First-principles data

When adsorbed CHOH → adsorbed COH + adsorbed H on η2-CuAl(001) with Al/Cu termination, lattice axes labelled so that b < c < a is calculated with rev-vdW-DF2, the C-H distance in the transition state (breaking bond) is 1.92 Å, the magnitude of the transition state's imaginary frequency (rigid slab) is 700 cm-1, the net Bader charge on the adsorbate in the transition state is -1.53 e and the zero-point correction to the forward barrier is -0.16 eV.